Simulation summary

We ran r2SCAN on the point defect V<sub>Al</sub><sup>0</sup> in CaPt<sub>3</sub>Al<sub>2</sub> (space group P6/mmm) (36-atom host supercell) and found that its density of states within about 0.4 eV of the Fermi level is 0.322 states/eV per atom.